Simulation summary

[LAK on r²SCAN geometries] cubic ZnS (F-43m) doped with I on 6.25% of the S sites (1.6×10²¹ cm⁻³), periodic charge-neutral doping, pristine r2SCAN lattice constants, SOC not included (remark: not checked against measurements): E_V(doped) − E_V(undoped) with the host cores aligned = -0.029 eV, spectral weight retained by the valence band edge = 95 %, fraction of the valence band edge state on iodine = 5.5 %, change in CBM energy due to doping, with the host atom cores as reference = -0.136 eV, Bloch spectral weight of the CB edge = 69 %, proportion of the CBM wavefunction residing on I = 0.4 %
[LAK on r²SCAN geometries] Zn₂SnO₄ (P₄₁₂₂) with 6.25% Zr substitution for Zn (1.5×10²¹ cm⁻³), uncharged dopants in a regular array, each next to 6 oxygen atoms, r2SCAN lattice as before doping, point symmetry 2 at the dopant, SOC ignored (remark: not checked against measurements; another form is close in energy, and other methods may prefer it): E_V(doped) − E_V(undoped) with the host cores aligned = -0.096 eV, spectral weight retained by the valence band edge = 84 %, fraction of the valence band edge state on zirconium = 0.2 %, change in CBM energy due to doping, with the host atom cores as reference = -0.061 eV, Bloch spectral weight of the CB edge = 97 %, proportion of the CBM wavefunction residing on Zr = 1.0 %
[LAK on r²SCAN geometries] substitutionally H-doped MgZnO₂ (Pmc21, 3.12% of O sites, 1.3×10²¹ cm⁻³), ordered alloy, periodic array of neutral dopants, site beside 2 Mg and 2 Zn, at the undoped r2SCAN lattice, site symmetry m, no spin-orbit coupling (remark: not checked against measurements; another form is close in energy, and other methods may prefer it): E_V(doped) − E_V(undoped) with the host cores aligned = -0.053 eV, spectral weight retained by the valence band edge = 87 %, fraction of the valence band edge state on hydrogen = 0.0 %, change in CBM energy due to doping, with the host atom cores as reference = 0.179 eV, Bloch spectral weight of the CB edge = 95 %, proportion of the CBM wavefunction residing on H = 2.7 %
[LAK on r²SCAN geometries] In-site-doped InSb (F-43m) with 4.5×10²⁰ Be atoms per cm³ (3.12% of that sublattice), neutral dopant repeated periodically, cell clamped at the dopant-free r2SCAN+rVV10 lattice, SO coupling ignored (remark: not checked against measurements): E_V(doped) − E_V(undoped) with the host cores aligned = 0.033 eV, spectral weight retained by the valence band edge = 98 %, fraction of the valence band edge state on beryllium = 0.3 %, change in CBM energy due to doping, with the host atom cores as reference = 0.047 eV, Bloch spectral weight of the CB edge = 100 %, proportion of the CBM wavefunction residing on Be = 1.0 %
[r2SCAN] InAlP₂:Cd (P-4m2, [Cd] = 6.8×10²⁰ cm⁻³, 6.25% of In sites), ordered alloy, periodically repeated neutral dopants, lattice constants fixed at the undoped r2SCAN values, no SOC (remark: not checked against measurements): E_V(doped) − E_V(undoped) with the host cores aligned = 0.088 eV, spectral weight retained by the valence band edge = 95 %, fraction of the valence band edge state on cadmium = 3.1 %, change in CBM energy due to doping, with the host atom cores as reference = 0.060 eV, Bloch spectral weight of the CB edge = 99 %, proportion of the CBM wavefunction residing on Cd = 1.4 %
[LAK on r²SCAN geometries] Pb-doped In₂O₃ (Ia-3, 6.25% of In sites substituted, 1.9×10²¹ cm⁻³), uncharged dopants in a regular array, each next to 6 oxygen atoms, r2SCAN lattice as before doping, point symmetry 2 at the dopant, SOC ignored (remark: not checked against measurements; another form is close in energy, and other methods may prefer it; its carriers are neither clearly free nor bound): E_V(doped) − E_V(undoped) with the host cores aligned = -0.039 eV, spectral weight retained by the valence band edge = 99 %, fraction of the valence band edge state on lead = 0.4 %, exchange splitting of the valence band maximum (minority minus majority spin) = 0.033 eV
[TASK on r²SCAN geometries] BAs (F-43m) with Si on 6.25% of the B sites (2.3×10²¹ cm⁻³), periodic array of neutral dopants, at the undoped r2SCAN lattice, no spin-orbit coupling (remark: not checked against measurements): E_V(doped) − E_V(undoped) with the host cores aligned = -0.089 eV, spectral weight retained by the valence band edge = 99 %, fraction of the valence band edge state on silicon = 2.4 %, change in CBM energy due to doping, with the host atom cores as reference = -0.219 eV, Bloch spectral weight of the CB edge = 99 %, proportion of the CBM wavefunction residing on Si = 6.4 %
[HSE06 on r²SCAN geometries] GaN (P63mc) with Sb on 2.78% of the N sites (1.2×10²¹ cm⁻³), periodic array of neutral dopants, at the undoped r2SCAN lattice, no spin-orbit coupling (remark: not checked against measurements): E_V(doped) − E_V(undoped) with the host cores aligned = -0.158 eV, spectral weight retained by the valence band edge = 78 %, fraction of the valence band edge state on antimony = 1.6 %, change in CBM energy due to doping, with the host atom cores as reference = 0.034 eV, Bloch spectral weight of the CB edge = 92 %, proportion of the CBM wavefunction residing on Sb = 1.0 %
[r2SCAN] Te-site-doped ZnTe (F-43m) with 5.6×10²⁰ Br atoms per cm³ (3.12% of that sublattice), neutral dopant repeated periodically, cell clamped at the dopant-free r2SCAN+rVV10 lattice, SO coupling ignored (remark: not checked against measurements): E_V(doped) − E_V(undoped) with the host cores aligned = -0.069 eV, spectral weight retained by the valence band edge = 97 %, fraction of the valence band edge state on bromine = 0.6 %, change in CBM energy due to doping, with the host atom cores as reference = -0.209 eV, Bloch spectral weight of the CB edge = 75 %, proportion of the CBM wavefunction residing on Br = 3.1 %
[TASK on r²SCAN+rVV10 geometries] 2H-MoS2 (P63/mmc) with Sb on 1% of the S sites (3.7×10²⁰ cm⁻³), bulk layered crystal, periodic array of neutral dopants, at the undoped r2SCAN+rVV10 lattice, no spin-orbit coupling (remark: not checked against measurements): E_V(doped) − E_V(undoped) with the host cores aligned = 0.046 eV, spectral weight retained by the valence band edge = 97 %, fraction of the valence band edge state on antimony = 1.5 %, change in CBM energy due to doping, with the host atom cores as reference = 0.000 eV, Bloch spectral weight of the CB edge = 97 %, proportion of the CBM wavefunction residing on Sb = 0.3 %
[TASK on r²SCAN geometries] hafnium-doped anatase TiO₂ (I41/amd), 6.25% Ti-site substitution, 1.8×10²¹ cm⁻³, periodic charge-neutral doping, pristine r2SCAN lattice constants, SOC not included (remark: not checked against measurements): E_V(doped) − E_V(undoped) with the host cores aligned = -0.016 eV, spectral weight retained by the valence band edge = 99 %, fraction of the valence band edge state on hafnium = 0.4 %, change in CBM energy due to doping, with the host atom cores as reference = 0.043 eV, Bloch spectral weight of the CB edge = 92 %, proportion of the CBM wavefunction residing on Hf = 0.5 %
[r2SCAN] cubic BN (F-43m) doped with O on 3.12% of the N sites (2.7×10²¹ cm⁻³), periodic charge-neutral doping, pristine r2SCAN lattice constants, SOC not included (remark: not checked against measurements): E_V(doped) − E_V(undoped) with the host cores aligned = -0.123 eV, spectral weight retained by the valence band edge = 99 %, fraction of the valence band edge state on oxygen = 1.7 %, change in CBM energy due to doping, with the host atom cores as reference = -0.136 eV, Bloch spectral weight of the CB edge = 97 %, proportion of the CBM wavefunction residing on O = 2.4 %
[TASK on r²SCAN geometries] Ga-site-doped GaSb (F-43m) with 5.5×10²⁰ Si atoms per cm³ (3.12% of that sublattice), neutral dopant repeated periodically, cell clamped at the dopant-free r2SCAN+rVV10 lattice, SO coupling ignored (remark: not checked against measurements): E_V(doped) − E_V(undoped) with the host cores aligned = -0.051 eV, spectral weight retained by the valence band edge = 99 %, fraction of the valence band edge state on silicon = 0.3 %, change in CBM energy due to doping, with the host atom cores as reference = -0.080 eV, Bloch spectral weight of the CB edge = 98 %, proportion of the CBM wavefunction residing on Si = 4.6 %
[HSE06 on r²SCAN geometries] cubic SrTiO₃ (Pm-3m) doped with Zr on 12.5% of the Ti sites (2.1×10²¹ cm⁻³), periodic charge-neutral doping, pristine r2SCAN lattice constants, SOC not included (remark: not checked against measurements; forms that distort the whole host were lower): E_V(doped) − E_V(undoped) with the host cores aligned = -0.059 eV, spectral weight retained by the valence band edge = 99 %, fraction of the valence band edge state on zirconium = 0.0 %, change in CBM energy due to doping, with the host atom cores as reference = 0.064 eV, Bloch spectral weight of the CB edge = 76 %, proportion of the CBM wavefunction residing on Zr = 1.0 %
[LAK on r²SCAN geometries] heavily beryllium-doped BAs (F-43m, 1.1×10²¹ dopant atoms/cm³ on 3.12% of the boron sites), periodic charge-neutral doping, pristine r2SCAN lattice constants, SOC not included (remark: not checked against measurements): E_V(doped) − E_V(undoped) with the host cores aligned = 0.142 eV, spectral weight retained by the valence band edge = 96 %, fraction of the valence band edge state on beryllium = 2.5 %, change in CBM energy due to doping, with the host atom cores as reference = 0.082 eV, Bloch spectral weight of the CB edge = 98 %, proportion of the CBM wavefunction residing on Be = 0.8 %
[TASK on r²SCAN+rVV10 geometries] 2H-WS₂ (P63/mmc) with 6.25% of the S atoms replaced by Cl (2.3×10²¹ cm⁻³), bulk layered crystal, periodic neutral dopants, undoped r2SCAN+rVV10 lattice, site symmetry 3m, no SOC (remark: not checked against measurements; another form is close in energy, and other methods may prefer it; its carriers are neither clearly free nor bound): E_V(doped) − E_V(undoped) with the host cores aligned = -0.071 eV, spectral weight retained by the valence band edge = 98 %, fraction of the valence band edge state on chlorine = 0.5 %
[HSE06 on r²SCAN geometries] hexagonal wurtzite CdSe (P6₃mc) containing 4.9×10²⁰ Cl per cm³ on Se sites, 2.78% of them, neutral dopant repeated periodically, cell clamped at the dopant-free r2SCAN+rVV10 lattice, SO coupling ignored (remark: not checked against measurements): E_V(doped) − E_V(undoped) with the host cores aligned = -0.041 eV, spectral weight retained by the valence band edge = 94 %, fraction of the valence band edge state on chlorine = 0.2 %, change in CBM energy due to doping, with the host atom cores as reference = -0.109 eV, Bloch spectral weight of the CB edge = 99 %, proportion of the CBM wavefunction residing on Cl = 0.9 %
[LAK on r²SCAN geometries] rutile GeO₂:Zr (P42/mnm) with Zr_Ge on 4.17% of Ge sites, 1.5×10²¹ cm⁻³, periodic charge-neutral doping, pristine r2SCAN lattice constants, SOC not included (remark: not checked against measurements): E_V(doped) − E_V(undoped) with the host cores aligned = -0.010 eV, spectral weight retained by the valence band edge = 98 %, fraction of the valence band edge state on zirconium = 0.1 %, change in CBM energy due to doping, with the host atom cores as reference = 0.230 eV, Bloch spectral weight of the CB edge = 92 %, proportion of the CBM wavefunction residing on Zr = 0.4 %
[HSE06 on r²SCAN geometries] Sb-site-doped InSb (F-43m) with 9.0×10²⁰ Si atoms per cm³ (6.25% of that sublattice), neutral dopant repeated periodically, cell clamped at the dopant-free r2SCAN+rVV10 lattice, SO coupling ignored (remark: not checked against measurements): E_V(doped) − E_V(undoped) with the host cores aligned = 0.101 eV, spectral weight retained by the valence band edge = 99 %, fraction of the valence band edge state on silicon = 2.9 %, change in CBM energy due to doping, with the host atom cores as reference = 0.073 eV, Bloch spectral weight of the CB edge = 100 %, proportion of the CBM wavefunction residing on Si = 2.7 %
[TASK on r²SCAN geometries] Ga-site-doped GaSb (F-43m) with 5.5×10²⁰ Be atoms per cm³ (3.12% of that sublattice), neutral dopant repeated periodically, cell clamped at the dopant-free r2SCAN+rVV10 lattice, SO coupling ignored (remark: not checked against measurements): E_V(doped) − E_V(undoped) with the host cores aligned = 0.049 eV, spectral weight retained by the valence band edge = 99 %, fraction of the valence band edge state on beryllium = 0.4 %, change in CBM energy due to doping, with the host atom cores as reference = 0.093 eV, Bloch spectral weight of the CB edge = 98 %, proportion of the CBM wavefunction residing on Be = 0.4 %
[LAK on r²SCAN geometries] R3m-phase InGaZnO₄ doped on the In site at Ce/(Ce + In) = 11.1 at.% (1.4×10²¹ Ce atoms/cm³), Ga/Zn layer-ordered crystal, periodic neutral dopants, pristine r2SCAN cell, no SOC (remark: not checked against measurements; dopant states pin the Fermi level, so the carrier count is an estimate): E_V(doped) − E_V(undoped) with the host cores aligned = 0.004 eV, spectral weight retained by the valence band edge = 98 %, fraction of the valence band edge state on cerium = 0.1 %, exchange splitting of the valence band maximum (minority minus majority spin) = 0.001 eV, change in CBM energy due to doping, with the host atom cores as reference = 0.161 eV, Bloch spectral weight of the CB edge = 94 %
[r2SCAN] GaAlAs₂:C (P-4m2, [C] = 6.8×10²⁰ cm⁻³, 6.25% of Al sites), ordered alloy, periodically repeated neutral dopants, lattice constants fixed at the undoped r2SCAN values, no SOC (remark: not checked against measurements): E_V(doped) − E_V(undoped) with the host cores aligned = 0.006 eV, spectral weight retained by the valence band edge = 97 %, fraction of the valence band edge state on carbon = 0.7 %, exchange splitting of the valence band maximum (minority minus majority spin) = 0.013 eV, change in CBM energy due to doping, with the host atom cores as reference = -0.053 eV, Bloch spectral weight of the CB edge = 92 %
[TASK on r²SCAN+rVV10 geometries] 2H-WS₂ (P63/mmc) with 6.25% of the S atoms replaced by F (2.3×10²¹ cm⁻³), bulk, supercell with neutral dopants, fixed undoped r2SCAN+rVV10 lattice, Wyckoff site symmetry m, spin-orbit coupling omitted (remark: not checked against measurements; another form is close in energy, and other methods may prefer it): E_V(doped) − E_V(undoped) with the host cores aligned = -0.045 eV, spectral weight retained by the valence band edge = 95 %, fraction of the valence band edge state on fluorine = 0.6 %, exchange splitting of the valence band maximum (minority minus majority spin) = 0.061 eV
[r2SCAN] R3m-phase InGaZnO₄ doped on the Zn site at Tl/(Tl + Zn) = 25 at.% (3.1×10²¹ Tl atoms/cm³), Ga/Zn layer-ordered crystal, periodic neutral dopants, pristine r2SCAN cell, no SOC (remark: not checked against measurements; its carriers are neither clearly free nor bound): E_V(doped) − E_V(undoped) with the host cores aligned = -0.272 eV, spectral weight retained by the valence band edge = 86 %, fraction of the valence band edge state on thallium = 2.1 %, change in CBM energy due to doping, with the host atom cores as reference = -0.596 eV, Bloch spectral weight of the CB edge = 85 %, proportion of the CBM wavefunction residing on Tl = 17 %